{"compound": "interstitial H atom in the vicinity of the a-HfO2/a-In3GaZn2O8 interface", "system": "host a-HfO2, depth from interface 1: 0.6 Å, bonded neighbors: 1 O at q = +1, 2 Hf and 1 Zn at q = -1", "method": "HSE06", "remark": "one site in one model; a metastable level; this method missed its lab check", "E_t − E_v (0/-1), a-In3GaZn2O8 [eV]": 1.40, "conduction band minimum of amorphous In3GaZn2O8 minus the (0/-1) charge transition level [eV]": 0.87, "E_t − E_v (0/-1), a-HfO2 [eV]": 1.82, "conduction band minimum of amorphous HfO2 minus the (0/-1) charge transition level [eV]": 3.74}
{"compound": "defective SrHfO3 in the perovskite structure with 1 O vacancy and 1 Hf-site Mg per 8 f.u.", "system": "lowest-energy configuration found, zero stress, space group P1, pseudocubic axes with a ≤ b ≤ c", "method": "PBEsol on r2SCAN+rVV10 geometries", "remark": "not checked against measurements", "average BEC of Mg along a [e]": 1.78, "average Born effective charge of Mg along the b axis [e]": 2.45, "mean cc component of the Born effective charge tensor of Mg [e]": 2.46, "average BEC of O along a [e]": -2.57, "average Born effective charge of O along the b axis [e]": -2.63, "mean cc component of the Born effective charge tensor of O [e]": -2.64}
{"compound": "clean monoclinic ZrO2(-111) substrate after BCl3 adsorption", "system": "associative (non-dissociative) adsorption at 0.75 nm⁻²", "method": "r2SCAN+rVV10", "remark": "not checked against measurements", "energy of adsorption, negative when adsorption is favorable [eV]": -2.87}
{"compound": "NiSi", "space_group": "Pnma", "system": "interstitial P, P takes a site of Ni and pushes that atom out, under 1 bar each of PH3 and H2, if no compound forms", "method": "r2SCAN", "remark": "not checked against measurements", "log₁₀ solubility of P (P/host atomic ratio) at 100 °C": -36.2, "log₁₀ solubility of P (P/host atomic ratio) at 400 °C": -19.9, "log₁₀ solubility of P (P/host atomic ratio) at 800 °C": -12.2}
{"compound": "bare W(110) surface", "system": "reaction HfCp(NMe2)3 → C11H22HfN3* + H* (by C-H scission; HfCp(NMe2)3 = (cyclopentadienyl)tris(dimethylamido)hafnium) at a full inhibitor layer of butyl(dimethylamino)dimethylsilane (bound by SiMe2(nBu)(NMe2) → SiC8H20N* + ½ H2; 2.0 per nm²), surface cell area 1.48 nm², p = 10 Pa", "method": "transition-state theory on optB88-vdW//r2SCAN+rVV10", "remark": "not checked against measurements; a product has no bond to the surface, and might desorb; assumes that the H is carried off; with estimated vibrations", "log10 of the net rate per site in s⁻¹ at 150 °C, for this reaction in the absence of competing ones": -12.1, "log10 of the net rate per site in s⁻¹ at 250 °C, for this reaction in the absence of competing ones": -11.1, "log10 of the net rate per site in s⁻¹ at 350 °C, for this reaction in the absence of competing ones": -10.5}
{"compound": "InGaZnO4 (amorphous, low density, 4.75 g/cm³)", "system": "Zn atom (bonded to 4 O; 2.88 Å from the defect) at an O vacancy (charge +2; the missing O was bonded to 1 In, 1 Ga and 1 Zn; nearest metals In at 2.3 Å, Zn at 2.4 Å, Ga at 2.7 Å, Zn at 2.9 Å and Zn at 3.5 Å)", "method": "LAK on r2SCAN geometries", "remark": "such values missed their lab check; a learned potential made the glass; includes a lasting rearrangement of the glass; the sign means little, as η is near 1", "⁶⁷Zn quadrupole coupling constant (C_Q) [MHz]": -23.7}
{"compound": "reaction Ru(EtCp)* → Ru* + (EtCp)* on Ru(10-15)", "method": "harmonic transition-state theory on optB88-vdW//rev-vdW-DF2", "remark": "the same calculation in rev-vdW-DF2 missed its lab check on barriers", "log10 of the rate constant of the forward reaction in s⁻¹ at 200 °C": 2.2, "log10 of the rate constant of the forward reaction in s⁻¹ at 300 °C": 4.1, "log10 of the rate constant of the forward reaction in s⁻¹ at 400 °C": 5.5, "base-10 logarithm of the per-site reverse rate constant in s⁻¹ at 300 °C and unit coverages": 7.0}
{"compound": "F-terminated α-Al2O3(0001) (15.3 F/nm²)", "system": "reaction Al* + 3 F* + CH4(g) → Al vacancy + AlF2(CH3)(g) + HF(g) at a top Al atom (originally bonded to 3 O and 3 F), 1.37 nm² slab cell", "method": "r2SCAN+rVV10", "remark": "this method missed its lab check on which materials etch", "overall reaction energy per removed atom [eV]": 6.62}
{"compound": "methylated amorphous SiO2 (a model of SiOCH), with 2.8 Si-CH3 and 1.4 OH per nm²", "system": "reaction APTES → C9H22NO3Si* + H* (by N-H scission, opening one of the surface's Si-O bonds; APTES = (3-aminopropyl)triethoxysilane), 1.45 nm² cell, gas at 10 Pa", "method": "transition-state theory on HSE06-D3(BJ)//r2SCAN+rVV10", "remark": "r2SCAN+rVV10 missed its lab check on sticking probabilities; one patch of a glass that a learned potential made; the product can fall back, so it assumes a further step that takes 1 s; the slab may have a lower form; with estimated vibrations", "log10 of the net rate per site in s⁻¹ at 150 °C, for this reaction in the absence of competing ones": -7.4, "log10 of the net rate per site in s⁻¹ at 250 °C, for this reaction in the absence of competing ones": -9.3, "log10 of the net rate per site in s⁻¹ at 350 °C, for this reaction in the absence of competing ones": -10.8, "log10 of the net rate per site in s⁻¹ at 450 °C, for this reaction in the absence of competing ones": -11.9}
{"compound": "the reaction Rh(MeCp)* + O* → Rh* + cyclo[C(CH3)(O)CHCHCHCH]* on Rh(111)", "method": "RPBE//rev-vdW-DF2", "remark": "this method puts whole depositions too far uphill", "reaction energy E_rxn, non-interacting separate adsorbates [eV]": 1.67}
{"compound": "bare hexagonal La2O3(0001)", "system": "O atom (in C2H3O2; bonded to C, and to 2 La of the surface; one of 2 alike) of reacted acetic acid (split into C2H3O2 (on La) and H (on O)), coverage 0.83 per nm²", "method": "HSE06 ΔSCF on r2SCAN+rVV10 geometries", "remark": "its lab check passed, but had no case like this; other products may be lower; a little less sure, as it converged slowly", "O 1s XPS binding energy referred to the vacuum level of the surface before adsorption and calibrated to a single measured peak [eV]": 536.31}
{"compound": "bare WC(0001), ending in W", "system": "etch step NF3(g) → F (on 3 W) + NF2 (on 1 W) (NF3 breaking its N-F bond), 0.88 nm² slab cell", "method": "RPBE//r2SCAN+rVV10", "remark": "not checked against measurements", "E(TS) − E(adsorbed state) [eV]": 0.06, "E_TS relative to the separated reactants [eV]": 0.21, "backward reaction barrier [eV]": 3.20, "effective activation energy E_a,eff (largest uphill climb from any state to a later one) [eV]": 0.21}
{"compound": "the reaction TiCp2* + H* → Ti(Cp)* + CpH* on Si-terminated C54-TiSi2(111)", "method": "r2SCAN+rVV10//rev-vdW-DF2", "remark": "the same calculation in rev-vdW-DF2 missed its lab check; the saddle is only one stage's, and another may be higher; DFT didn't follow the whole path", "barrier height from the separately adsorbed reactants [eV]": 1.76}
{"compound": "isolated neutral Zn–Ir diatomic system", "system": "lowest electronic state found, relative to the separated-atom limit", "method": "scalar-relativistic CCSD(T)", "remark": "not checked against measurements", "interaction potential at an internuclear distance of 0.9 Å [eV]": 274.8}
{"compound": "amorphous Si3N4 with 4.3 NH2 and 4.3 NH per nm²", "system": "reaction Mo(CO)6 → Mo(CO)5* + CO at a full inhibitor layer of butyltrihydroxysilane (bound by Si(nBu)(OH)3 + NH2* → SiC4H11O3* + NH3; 3.4 per nm²), 1.16 nm² cell, gas at 10 Pa", "method": "transition-state theory on rev-vdW-DF2//r2SCAN+rVV10", "remark": "not checked against measurements; from a constrained structure, not a true saddle; its edge-sharing tetrahedra may be unusually reactive; one patch of a glass that a learned potential made; the slab has a lower form; with estimated vibrations", "lg(k/s⁻¹) for the reaction starting from the adsorbed state, 250 °C": -30.9}
{"compound": "Be/Ta co-substituted anatase TiO2 with 1 Be and 2 Ta on the Ti sublattice per 8 f.u.", "system": "most stable of the configurations tested, unstressed P1 structure, axes as in ideal anatase with a ≤ b, single-domain constant-strain values at 0 K", "method": "r2SCAN+rVV10 with PBEsol's Born charges and ε∞", "remark": "this method missed its lab check; the cell is polar, so this may be a frozen ferroelectric's response", "dielectric constant along b between fields of ±1 MV/cm": 48.3, "b-axis induced polarization at E = 1 MV/cm (stiffer bias polarity) [μC/cm²]": 4.04, "energy-storage density W at E = 1 MV/cm (E ∥ b, stiffer polarity) [J/cm³]": 1.99, "field-induced polarization at 1 MV/cm along b in the softer sense [μC/cm²]": 4.33, "stored energy density at 1 MV/cm along the b axis for the softer field polarity [J/cm³]": 2.18}
{"compound": "bare Cu(111) surface", "system": "tetrakis(dimethylamido)hafnium adsorbed on a full inhibitor layer of HCOOH (bound by HCOOH → CHO2* + ½ H2; 6.7 per nm²), in-plane cell area 1.48 nm²", "method": "rev-vdW-DF2//r2SCAN+rVV10", "remark": "not checked against measurements", "non-dissociative adsorption energy (negative if bound) [eV]": -0.82}
{"compound": "gas-phase DI channel e⁻ + SnH3(NiPr2) → 2e⁻ + SnH2(NiPr2)⁺ + H", "method": "B2GP-PLYP-D3(BJ)//ωB97X-D3(BJ)", "remark": "not checked against measurements", "thermodynamic energy threshold E_thr at 0 K [eV]": 9.17}
{"compound": "an isolated pair of neutral O and Cd atoms", "system": "lowest electronic state found, spin-unrestricted", "method": "scalar-relativistic r2SCAN", "mean-square total spin ⟨S²⟩ at a distance of 0.2 Å": 0.00, "mean-square total spin ⟨S²⟩ at a distance of 0.25 Å": 0.00, "mean-square total spin ⟨S²⟩ at a distance of 0.3 Å": 0.00, "mean-square total spin ⟨S²⟩ at a distance of 0.35 Å": 0.00, "mean-square total spin ⟨S²⟩ at a distance of 0.4 Å": 0.00, "mean-square total spin ⟨S²⟩ at a distance of 0.45 Å": 0.00}
{"compound": "titanium mononitride", "space_group": "Fm-3m", "system": "isolated 1.1 nm thick (111) slab, 9 atomic layers, symmetric Ti termination", "method": "r2SCAN", "remark": "this method missed its lab check on elements' work functions; magnetic here, unlike the bulk, perhaps spuriously", "work function [eV]": 4.50}
{"compound": "C2H3N3 binding to [Fe(C2H3N3)(H2O)5]³⁺ in water (giving [Fe(C2H3N3)2(H2O)4]³⁺ + H2O)", "system": "ligand, in any protonation state: 1,2,4-triazole", "method": "r2SCAN-D4/SMD//B3LYP-D4 with no outer waters", "remark": "the same calculation in ωB97M-V/SMD missed its lab check; the method's mean absolute error on like measurements is 8.8 log units", "binding constant expressed as log10 K at 25 °C": 1.2}
{"compound": "Si(100)(2×1)-F, one F atop each dimer atom", "system": "etch step (*Ge)(*Si)SiF2 + HF(g) → (*Si)SiF3 + *GeH (HF breaking the Si-Ge back bond; once the site has reacted with 1 F2; Ge in place of one of the site's Si neighbours), 1.18 nm² slab cell", "method": "RPBE//r2SCAN+rVV10", "remark": "r2SCAN+rVV10 missed its lab check on barriers", "E(TS) − E(adsorbed state) [eV]": 1.33, "E_TS relative to the separated reactants [eV]": 1.39, "backward reaction barrier [eV]": 1.99, "effective activation energy E_a,eff (largest uphill climb from any state to a later one) [eV]": 1.39}
{"compound": "reaction CH2CCH* + O* → CHCCH* + OH* on the Mo(110) surface", "method": "harmonic transition-state theory on optB88-vdW//rev-vdW-DF2", "remark": "the same calculation in rev-vdW-DF2 missed its lab check on barriers", "base-10 logarithm of the per-site forward rate constant in s⁻¹ at 200 °C and unit coverages": -3.2, "base-10 logarithm of the per-site forward rate constant in s⁻¹ at 300 °C and unit coverages": -0.4, "base-10 logarithm of the per-site forward rate constant in s⁻¹ at 400 °C and unit coverages": 1.6, "base-10 logarithm of the per-site reverse rate constant in s⁻¹ at 300 °C and unit coverages": 7.0}
{"compound": "surface reaction Al(CH3CH(CH2)CH3)3I(ads) → Al(CH3CH(CH2)CH3)3(ads) + I(ads) on Al3Ta(110) with Al termination", "method": "harmonic transition-state theory on rev-vdW-DF2", "remark": "this method missed its lab check on barriers; only an estimate, as no saddle converged", "log10 of the rate constant of the forward reaction in s⁻¹ at 200 °C": 8.5, "log10 of the rate constant of the forward reaction in s⁻¹ at 300 °C": 9.3, "log10 of the rate constant of the forward reaction in s⁻¹ at 400 °C": 9.8, "base-10 logarithm of the per-site reverse rate constant in s⁻¹ at 300 °C and unit coverages": 9.3}
{"compound": "Sc-doped anatase TiO2 (3 Sc substituting for Ti and 1 interstitial Sc per 12 formula units)", "system": "most stable of the configurations tested, unstressed P1 structure, axes as in ideal anatase with a ≤ b, single-domain constant-strain values at 0 K", "method": "PBEsol", "remark": "the same calculation in r2SCAN+rVV10 missed its lab check; functionals disagree over twofold along one direction; the cell is polar, so this may be a frozen ferroelectric's response", "mean static relative permittivity": 38.6, "ε_a(0)": 34.6, "static κ along the b axis": 60.7, "static dielectric constant along c": 20.4}
{"compound": "electron-induced heterolytic cleavage PtOBr → PtBr⁺ + O⁻ in the gas phase", "method": "PBE0-D3(BJ)//ωB97X-D3(BJ)", "remark": "not checked against measurements; a ground state's spin is unsure", "thermodynamic energy threshold E_thr at 0 K [eV]": 11.76}
{"compound": "gaseous GeH(OMe)", "system": "name: hydrido(methoxo)germanium", "method": "B2GP-PLYP-D3(BJ)//ωB97X-D3(BJ)", "remark": "not checked against measurements", "vertical ionisation energy (VIE) [eV]": 9.25, "AIE [eV]": 8.68, "vertical electron affinity (VEA) [eV]": 0.35, "EA (adiabatic) [eV]": 0.56, "vertical detachment energy (VDE) of the anion [eV]": 0.71}
{"compound": "pristine MgO(100)", "system": "surface Mg atom (bonded to 5 O, and to N of the adsorbate; level with the adsorbate-free surface's top heavy atom) beside reacted trisilylamine (rearranged), surface concentration Γ = 0.71 nm⁻²", "method": "PBEsol ΔSCF on r2SCAN+rVV10 geometries", "remark": "its lab check passed, but had no case like this; other products may be lower", "E_B(Mg 2p3/2) − E_B(substrate Mg 2p3/2) [eV]": 0.33}
{"compound": "gaseous Mg(OH)(OMe)", "system": "name: hydroxo(methoxo)magnesium", "method": "ωB97X-D3(BJ)", "Mg–O distance (center to ligand) [Å]": 1.765, "θ(O–Mg–O) [°]": 178}
{"compound": "an isolated pair of neutral He and Hg atoms", "system": "lowest electronic state found, classical scattering by the repulsive part of the potential, He striking Hg at rest, by laboratory energy", "method": "scalar-relativistic r2SCAN", "remark": "not checked against measurements", "elastic stopping cross section at 102 eV [eV Å²]": 7.28, "elastic stopping cross section at 306 eV [eV Å²]": 11.3, "elastic stopping cross section at 1020 eV [eV Å²]": 16.3, "elastic stopping cross section at 3060 eV [eV Å²]": 19.4}
{"compound": "the aqueous equilibrium [MoO2(OH)2(H2O)] + HF ⇌ [MoO2F(OH)(H2O)2]", "method": "ωB97M-V/C-PCM//B3LYP-D4 with no outer waters", "remark": "not checked against measurements, and ωB97M-V/SMD's mean absolute error on binding constants is 8.1 log units", "log K at 25 °C": 6.3}
{"compound": "surface reaction Ni(TMEDA)Cl2(ads) + AlH3(ads) → Ni(TMEDA)Cl(ads) + AlH3Cl(ads) on NiAl(110) with Al/Ni termination", "system": "tmeda: tetramethylethylenediamine", "method": "optB88-vdW//rev-vdW-DF2", "remark": "this method puts whole depositions too far uphill", "reaction energy E_rxn, non-interacting separate adsorbates [eV]": -1.43}